DFT results

MgAl$_{2}$SiO$_{6}$ (space group P$\bar{3}$m1), +3% isotropic strain within the (0001) plane by PBE+D3(BJ) => strain perpendicular to the (0001) plane -2.436 %